Relaxed structures from a DFT study of SiH2CH3 adsorbed on Si-terminated C54-TiSi2(111) precovered with 10.3 Cl per nm²

They can include metastable forms and reference structures, such as a clean host or a free molecule. Learned potentials proposed many of the starting structures, and made any amorphous part.

A slab (CCl14H5Si49Ti24), relaxed in rev-vdW-DF2 with the first 30 atoms held:
93
Lattice="11.8869 0 0 -3.2621 11.4608 0 0 0 25" pbc="T T F"
Si 0.07 2.651 6
Si 6.014 2.651 6
Si 2.945 6.471 6
Si 8.889 6.471 6
Si -0.123 10.292 6
Si 5.82 10.292 6
Si 3.042 1.896 6.934
Si 8.986 1.896 6.934
Si -0.026 5.716 6.934
Si 5.917 5.716 6.934
Si 2.849 9.536 6.934
Si 8.792 9.536 6.934
Ti 5.072 0.384 7.256
Ti 11.016 0.384 7.256
Ti 2.004 4.204 7.256
Ti 7.947 4.204 7.256
Ti -1.065 8.024 7.256
Ti 4.879 8.024 7.256
Ti -0.968 3.448 8.19
Ti 4.975 3.448 8.19
Ti 1.907 7.269 8.19
Ti 7.85 7.269 8.19
Ti -1.162 11.089 8.19
Ti 4.782 11.089 8.19
Si 1.062 1.936 8.512
Si 7.005 1.936 8.512
Si 3.937 5.757 8.512
Si 9.88 5.757 8.512
Si 0.868 9.577 8.512
Si 6.812 9.577 8.512
Si 3.922 1.236 9.444
Si 9.957 1.209 9.427
Si 0.925 5.044 9.393
Si 6.908 5.027 9.434
Si -2.143 8.855 9.417
Si 3.758 8.819 9.451
Si 2.625 11.17 9.647
Si 2.866 3.52 9.692
Si 8.914 3.459 9.719
Si -0.181 7.277 9.655
Si 5.782 7.27 9.665
Si 8.638 11.106 9.692
Si 0.006 2.704 10.58
Si 6.107 2.785 10.637
Si 8.833 6.501 10.641
Si -0.24 10.293 10.562
Si 2.821 6.486 10.69
Si 5.846 10.358 10.697
Ti 7.714 8.728 10.95
Ti -1.061 4.976 10.973
Ti 4.861 5.019 11.013
Ti 1.992 1.134 11.19
Ti 8.066 1.223 11.158
Ti 1.788 8.789 11.249
Si 3.718 10.442 11.744
Ti 4.726 8.021 11.826
Si 4.076 2.732 11.904
Ti 7.952 4.191 11.935
Si 6.805 6.38 11.934
Ti -1.239 7.984 11.885
Ti 4.854 0.312 12.033
Ti 10.931 0.404 11.958
Ti 1.951 4.18 12.053
Si 0.751 6.455 12.053
Si -2.326 10.209 12.082
Si 10.055 2.791 12.241
Si 0.401 2.419 13.139
Si 6.716 1.736 13.158
Si 0.228 9.575 13.22
Si 9.619 5.52 13.314
Cl 6.729 8.102 13.325
Si 4.603 5.166 13.443
Cl 2.83 0.39 13.466
Cl 3.042 8.155 13.47
Si 8.962 0.662 13.664
Cl 1.374 5.626 14.006
Cl 8.491 10.714 14.042
Cl 9.655 7.578 14.101
Cl 6.936 3.579 14.256
Cl 3.532 3.376 14.383
Cl 5.679 0.518 14.604
Cl 5.096 10.308 14.576
Cl 0.662 2.225 15.231
Cl 10.278 4.788 15.168
Cl 0.487 9.315 15.282
Cl 9.265 1.682 15.46
Si 4.737 6.157 15.649
H 5.246 7.556 15.596
H 3.315 6.175 16.1
H 6.848 5.208 16.621
C 5.774 5.145 16.846
H 5.479 4.087 16.861
H 5.613 5.559 17.854

A slab (CCl14H5Si49Ti24), relaxed in rev-vdW-DF2 with the first 30 atoms held:
93
Lattice="11.8869 0 0 -3.2621 11.4608 0 0 0 25" pbc="T T F"
Si 0.07 2.651 6
Si 6.014 2.651 6
Si 2.945 6.471 6
Si 8.889 6.471 6
Si -0.123 10.292 6
Si 5.82 10.292 6
Si 3.042 1.896 6.934
Si 8.986 1.896 6.934
Si -0.026 5.716 6.934
Si 5.917 5.716 6.934
Si 2.849 9.536 6.934
Si 8.792 9.536 6.934
Ti 5.072 0.384 7.256
Ti 11.016 0.384 7.256
Ti 2.004 4.204 7.256
Ti 7.947 4.204 7.256
Ti -1.065 8.024 7.256
Ti 4.879 8.024 7.256
Ti -0.968 3.448 8.19
Ti 4.975 3.448 8.19
Ti 1.907 7.269 8.19
Ti 7.85 7.269 8.19
Ti -1.162 11.089 8.19
Ti 4.782 11.089 8.19
Si 1.062 1.936 8.512
Si 7.005 1.936 8.512
Si 3.937 5.757 8.512
Si 9.88 5.757 8.512
Si 0.868 9.577 8.512
Si 6.812 9.577 8.512
Si 3.946 1.241 9.449
Si 9.946 1.195 9.433
Si 0.961 5.01 9.432
Si 6.924 5.009 9.434
Si -2.144 8.855 9.408
Si 3.767 8.818 9.458
Si -0.188 7.256 9.631
Si 8.888 3.436 9.732
Si 2.944 3.469 9.743
Si 5.788 7.266 9.67
Si 8.646 11.103 9.691
Si 2.639 11.167 9.661
Si -0.009 2.676 10.579
Si 2.801 6.479 10.627
Si -0.24 10.294 10.552
Si 5.996 2.745 10.708
Si 8.851 6.483 10.721
Si 5.841 10.343 10.713
Ti -1.077 4.94 10.939
Ti 4.867 5.033 10.941
Ti 7.713 8.72 10.954
Ti 8.034 1.206 11.135
Ti 2.006 1.145 11.188
Ti 1.785 8.78 11.243
Ti -1.209 8.028 11.821
Ti 4.706 7.955 11.847
Si 3.715 10.415 11.774
Si 6.799 6.354 11.949
Ti 4.857 0.353 12.031
Ti 10.931 0.389 11.955
Ti 1.876 4.211 11.991
Ti 7.991 4.202 12.002
Si 0.686 6.437 12.042
Si -2.329 10.198 12.087
Si 4.045 2.86 12.188
Si 10.079 2.789 12.278
Si 0.49 2.305 13.121
Si 6.759 1.667 13.177
Si 3.984 5.215 13.225
Si 0.22 9.608 13.2
Cl 6.707 8.042 13.369
Cl 2.849 0.375 13.454
Cl 2.96 8.042 13.515
Si 8.981 0.62 13.64
H 0.939 4.165 13.59
H 0.662 6.725 13.779
Cl 8.479 10.686 14.042
Si 1.692 5.534 14.129
Cl -2.064 7.515 14.066
Cl 6.795 3.473 14.233
Si 9.002 5.477 14.153
Cl 5.072 10.263 14.55
Cl 5.677 0.454 14.581
Cl -1.211 4.634 15.138
Cl 0.915 2.112 15.212
Cl 4.727 5.558 15.151
Cl 0.474 9.336 15.274
Cl 9.31 1.655 15.428
Cl 7.89 5.893 15.909
C 1.713 5.68 15.996
H 2.399 6.492 16.272
H 2.063 4.738 16.441
H 0.704 5.914 16.352

A slab (CCl14H5Si49Ti24), relaxed in rev-vdW-DF2 with the first 30 atoms held:
93
Lattice="11.8869 0 0 -3.2621 11.4608 0 0 0 25" pbc="T T F"
Si 0.07 2.651 6
Si 6.014 2.651 6
Si 2.945 6.471 6
Si 8.889 6.471 6
Si -0.123 10.292 6
Si 5.82 10.292 6
Si 3.042 1.896 6.934
Si 8.986 1.896 6.934
Si -0.026 5.716 6.934
Si 5.917 5.716 6.934
Si 2.849 9.536 6.934
Si 8.792 9.536 6.934
Ti 5.072 0.384 7.256
Ti 11.016 0.384 7.256
Ti 2.004 4.204 7.256
Ti 7.947 4.204 7.256
Ti -1.065 8.024 7.256
Ti 4.879 8.024 7.256
Ti -0.968 3.448 8.19
Ti 4.975 3.448 8.19
Ti 1.907 7.269 8.19
Ti 7.85 7.269 8.19
Ti -1.162 11.089 8.19
Ti 4.782 11.089 8.19
Si 1.062 1.936 8.512
Si 7.005 1.936 8.512
Si 3.937 5.757 8.512
Si 9.88 5.757 8.512
Si 0.868 9.577 8.512
Si 6.812 9.577 8.512
Si 9.946 1.199 9.425
Si 0.966 5.032 9.433
Si 6.891 5.002 9.442
Si -2.132 8.851 9.416
Si 3.946 1.237 9.453
Si 3.763 8.82 9.456
Si 8.906 3.446 9.717
Si 2.925 3.477 9.7
Si -0.18 7.261 9.658
Si 5.788 7.259 9.682
Si 8.638 11.099 9.684
Si 2.643 11.159 9.667
Si -0.014 2.683 10.566
Si 8.824 6.5 10.642
Si -0.229 10.302 10.564
Si 6.033 2.756 10.705
Si 2.82 6.481 10.675
Si 5.824 10.349 10.693
Ti 7.714 8.729 10.936
Ti -1.059 4.978 10.962
Ti 4.857 5.022 11.054
Ti 2.003 1.152 11.2
Ti 8.043 1.215 11.154
Ti 1.792 8.802 11.242
Ti 4.717 7.996 11.84
Si 3.72 10.439 11.804
Ti 10.928 0.384 11.949
Ti 1.841 4.216 11.928
Ti 7.979 4.183 11.939
Ti -1.248 7.994 11.885
Ti 4.867 0.349 12.04
Si 4.009 2.797 12.048
Si 6.816 6.362 11.963
Si 0.714 6.443 12.125
Si -2.326 10.207 12.073
Si 10.084 2.774 12.235
Si 0.468 2.339 13.118
Si 6.759 1.77 13.186
Si 0.215 9.595 13.21
Si 9.664 5.54 13.275
Cl 6.755 8.133 13.273
Cl 2.852 0.367 13.483
Cl 2.966 8.073 13.482
Si 8.969 0.636 13.644
Si 4.186 5.094 13.6
H 1.132 4.178 13.661
H 0.72 6.73 13.783
Cl 8.482 10.695 14.035
Cl 9.634 7.57 14.11
Cl 7.022 3.617 14.225
Si 1.869 5.566 14.157
Cl 5.055 10.272 14.534
Cl 5.705 0.529 14.594
Cl 3.909 3.316 14.89
Cl 10.521 4.783 15.052
Cl 0.747 2.103 15.211
Cl 5.085 6.218 15.201
Cl 0.489 9.327 15.283
Cl 9.309 1.644 15.441
C 1.664 5.682 16.02
H 0.816 6.33 16.271
H 1.493 4.672 16.417
H 2.59 6.092 16.446

A slab (CCl14H5Si49Ti24), relaxed in rev-vdW-DF2 with the first 30 atoms held:
93
Lattice="11.8869 0 0 -3.2621 11.4608 0 0 0 25" pbc="T T F"
Si 0.07 2.651 6
Si 6.014 2.651 6
Si 2.945 6.471 6
Si 8.889 6.471 6
Si -0.123 10.292 6
Si 5.82 10.292 6
Si 3.042 1.896 6.934
Si 8.986 1.896 6.934
Si -0.026 5.716 6.934
Si 5.917 5.716 6.934
Si 2.849 9.536 6.934
Si 8.792 9.536 6.934
Ti 5.072 0.384 7.256
Ti 11.016 0.384 7.256
Ti 2.004 4.204 7.256
Ti 7.947 4.204 7.256
Ti -1.065 8.024 7.256
Ti 4.879 8.024 7.256
Ti -0.968 3.448 8.19
Ti 4.975 3.448 8.19
Ti 1.907 7.269 8.19
Ti 7.85 7.269 8.19
Ti -1.162 11.089 8.19
Ti 4.782 11.089 8.19
Si 1.062 1.936 8.512
Si 7.005 1.936 8.512
Si 3.937 5.757 8.512
Si 9.88 5.757 8.512
Si 0.868 9.577 8.512
Si 6.812 9.577 8.512
Si 9.947 1.201 9.424
Si 0.937 5.029 9.397
Si 6.897 5.001 9.447
Si -2.151 8.834 9.424
Si 3.802 8.874 9.434
Si 3.96 1.199 9.46
Si 8.906 3.433 9.717
Si 2.874 3.492 9.711
Si -0.168 7.267 9.652
Si 5.775 7.262 9.675
Si 2.69 11.144 9.669
Si 8.635 11.097 9.697
Si 0.024 2.698 10.576
Si 8.845 6.495 10.646
Si -0.277 10.293 10.556
Si 5.772 10.348 10.589
Si 6.033 2.688 10.757
Si 2.892 6.589 10.752
Ti -1.039 4.967 10.993
Ti 4.836 5.01 11.012
Ti 7.709 8.727 10.983
Ti 1.755 8.864 11.017
Ti 2.005 1.105 11.195
Ti 8.04 1.183 11.152
Ti 7.935 4.144 11.943
Si 6.809 6.346 11.93
Ti -1.206 7.955 11.875
Ti 4.857 8.145 11.884
Ti 4.866 0.293 11.956
Ti 10.902 0.304 11.976
Si 3.996 2.747 12
Si 3.692 10.351 11.953
Ti 1.954 4.183 12.093
Si 0.828 6.513 12.053
Si -2.31 10.185 12.093
Si 10.037 2.72 12.221
Si 0.342 2.381 13.147
Si 0.389 9.479 13.149
Si 5.643 10.711 13.205
Si 9.672 5.492 13.305
Si 4.425 5.64 13.446
Cl 6.892 7.986 13.406
Cl 2.913 0.259 13.461
Si 7.684 1.757 13.625
Cl 3.642 7.701 13.928
Cl 1.353 5.619 14.042
Cl 6.862 3.784 14.135
Cl -2.102 7.55 14.116
Cl 8.646 10.689 14.095
Cl 3.401 3.159 14.153
Cl 5.828 0.762 14.337
Cl 0.531 2.2 15.247
Cl 10.25 4.736 15.172
Cl 0.83 9.242 15.182
Cl 5.411 10.131 15.242
Cl 8.867 1.786 15.343
Si 4.842 5.631 15.848
H 5.82 6.75 16.024
H 3.495 6.086 16.31
H 4.849 3.211 16.554
H 6.434 3.972 16.858
C 5.349 4.137 16.867
H 5.039 4.352 17.903

A slab (Cl14Si48Ti24), relaxed in rev-vdW-DF2 with the first 30 atoms held:
86
Lattice="11.8869 0 0 -3.2621 11.4608 0 0 0 25" pbc="T T F"
Si 0.07 2.651 6
Si 6.014 2.651 6
Si 2.945 6.471 6
Si 8.889 6.471 6
Si -0.123 10.292 6
Si 5.82 10.292 6
Si 3.042 1.896 6.934
Si 8.986 1.896 6.934
Si -0.026 5.716 6.934
Si 5.917 5.716 6.934
Si 2.849 9.536 6.934
Si 8.792 9.536 6.934
Ti 5.072 0.384 7.256
Ti 11.016 0.384 7.256
Ti 2.004 4.204 7.256
Ti 7.947 4.204 7.256
Ti -1.065 8.024 7.256
Ti 4.879 8.024 7.256
Ti -0.968 3.448 8.19
Ti 4.975 3.448 8.19
Ti 1.907 7.269 8.19
Ti 7.85 7.269 8.19
Ti -1.162 11.089 8.19
Ti 4.782 11.089 8.19
Si 1.062 1.936 8.512
Si 7.005 1.936 8.512
Si 3.937 5.757 8.512
Si 9.88 5.757 8.512
Si 0.868 9.577 8.512
Si 6.812 9.577 8.512
Si 9.944 1.209 9.44
Si 0.955 5.014 9.422
Si -2.131 8.829 9.428
Si 3.961 1.229 9.453
Si 6.904 5.014 9.452
Si 3.773 8.831 9.46
Si 2.936 3.459 9.682
Si -0.153 7.236 9.683
Si 5.785 7.259 9.676
Si 8.643 11.096 9.697
Si 2.66 11.162 9.68
Si 8.898 3.466 9.753
Si -0.036 2.656 10.559
Si 2.768 6.514 10.589
Si -0.239 10.293 10.558
Si 6.004 2.774 10.706
Si 8.861 6.476 10.749
Si 5.828 10.355 10.709
Ti -1.029 4.945 10.997
Ti 4.821 5.059 10.986
Ti 7.708 8.723 10.954
Ti 2 1.141 11.169
Ti 8.023 1.216 11.16
Ti 1.785 8.799 11.252
Ti 1.914 4.198 11.835
Ti 4.697 7.953 11.839
Si 3.73 10.42 11.839
Ti -1.179 8.004 11.877
Ti 4.849 0.328 12.038
Ti 10.93 0.408 11.964
Ti 7.97 4.216 12.027
Si 6.79 6.375 11.994
Si 3.986 2.811 12.061
Si 0.804 6.417 12.119
Si -2.327 10.196 12.08
Si 10.05 2.806 12.289
Si 0.437 2.504 13.098
Si 6.689 1.735 13.159
Si 3.47 5.656 13.208
Si 0.225 9.597 13.248
Cl 6.705 8.11 13.365
Cl 2.827 0.372 13.451
Si 8.946 0.706 13.649
Cl 2.983 7.975 13.571
Cl 8.493 10.774 14.048
Cl -2.121 7.555 14.07
Cl 6.581 3.572 14.165
Si 9.051 5.46 14.201
Cl 5.652 0.509 14.585
Cl 5.083 10.358 14.605
Cl 0.986 2.361 15.136
Cl -1.077 4.835 15.162
Cl 4.011 5.423 15.208
Cl 0.494 9.35 15.306
Cl 9.262 1.828 15.387
Cl 7.812 5.833 15.872
